Computed values

We ran r²SCAN on Nb4Pd5Sn5 in I-4 and found that its total magnetic moment per atom is 0.00 μB per atom. When Hf2NiOs in Fm-3m is calculated with r²SCAN, the total magnetic moment per atom is 0.00 μB per atom. We ran r²SCAN on Rh4B3 in Pnma and found that its total magnetic moment per atom is 0.00 μB per atom. When Sr4CaPtTl2 in Fmmm is calculated with r²SCAN, the total magnetic moment per atom is 0.02 μB per atom. We ran r²SCAN+rVV10 on LiCl·H2O in Cmcm and found that its total magnetic moment per atom is 0.00 μB per atom. We ran r²SCAN on Sr2ZnSi in R3m and found that its total magnetic moment per atom is 0.00 μB per atom. When MnFeC in P2/m is calculated with r²SCAN, the total magnetic moment per atom is 1.50 μB per atom. When KMnCl3 in P4/mbm is calculated with r²SCAN+U, the total magnetic moment per atom is 0.00 μB per atom. We ran r²SCAN on CaIr2Ge2 in I4/mmm and found that its total magnetic moment per atom is 0.00 μB per atom. We ran r²SCAN on Ca2PCl in R-3m and found that its total magnetic moment per atom is 0.00 μB per atom. We ran GGA-PBE on Y3Pt4Al7 in Immm and found that its total magnetic moment per atom is 0.00 μB per atom. We ran r²SCAN on Ba4Cu2Fe2O9 in C2 and found that its total magnetic moment per atom is 0.00 μB per atom.